Calculated properties

Sn3Pb7 [No. 12] by r²SCAN → bulk modulus K 46 GPa
NbAl2LiO6 [No. 146] by MACE-MPA-0 (machine-learned potential) → bulk modulus K 139 GPa